crystal, system, theory, remark, result
CH4 adsorbed on Al-terminated Al3Ta(110), -, rev-vdW-DF2, -, adsorbate C–H bond length 1.10 angstrom
"CH4/NiSi(010) (Ni/Si-terminated, axis convention b < a < c)", -, rev-vdW-DF2, -, adsorbate C–H bond length 1.10 angstrom
Ta((CH3)3CN)(N(CH3)2)2N adsorbed on N-terminated ε-TaN(10-11), -, rev-vdW-DF2, -, adsorbate C–H bond length 1.14 angstrom
SiH2OC(CH3)(CHC(CH3)(O)) adsorbed on the Mo(321) surface, -, rev-vdW-DF2, -, "adsorbate C–H bond length 1.14 angstrom; adsorbate O–Si bond length 1.70 angstrom; r_max(Si–H), adsorbate-internal bonds 1.69 angstrom"
Al(C2H5)2(acetylacetonato) adsorbate on Al/Co-terminated CoAl(110), acac: acetylacetonate, rev-vdW-DF2, the program warned about an electronic state, "adsorbate C–H bond length 1.16 angstrom; adsorbate Al–O bond length 1.86 angstrom; r_max(C–O), adsorbate-internal bonds 1.47 angstrom"
C2H4 adsorbed on Al/Ni-terminated NiAl(110) precovered with 6.4 Al(CH3) per nm², 0.94 nm² cell, rev-vdW-DF2, -, adsorbate C–H bond length 1.09 angstrom; C–C bond distance in the adsorbate 1.33 angstrom
CH3F/NiSi2(111) (Si-terminated), -, rev-vdW-DF2, -, adsorbate C–H bond length 1.10 angstrom; adsorbate C–F bond length 1.40 angstrom
CH4 adsorbed on Si-terminated ZrSi2(021) (axes c < a < b), -, rev-vdW-DF2, -, adsorbate C–H bond length 1.10 angstrom
CH3F(ads) on CoSi(100) with Co/Si termination, -, rev-vdW-DF2, -, adsorbate C–H bond length 1.10 angstrom; adsorbate C–F bond length 1.42 angstrom
SiH3CH3/t-MoSi2(112) (Si-terminated), -, rev-vdW-DF2, -, "adsorbate C–H bond length 1.10 angstrom; adsorbate C–Si bond length 1.88 angstrom; r_max(Si–H), adsorbate-internal bonds 1.50 angstrom"
SiCl3CH3/NbSi2(10-12) (Si-terminated), -, rev-vdW-DF2, -, "adsorbate C–H bond length 1.10 angstrom; adsorbate C–Si bond length 1.85 angstrom; r_max(Si–Cl), adsorbate-internal bonds 2.06 angstrom"
CH4(ads) on RhAl(110) with Al/Rh termination, -, rev-vdW-DF2, -, adsorbate C–H bond length 1.10 angstrom
"SiF3CH3 on CsCl-structured RuSi(110), mixed Ru/Si termination", -, rev-vdW-DF2, -, "adsorbate C–H bond length 1.10 angstrom; adsorbate C–Si bond length 1.83 angstrom; r_max(Si–F), adsorbate-internal bonds 1.60 angstrom"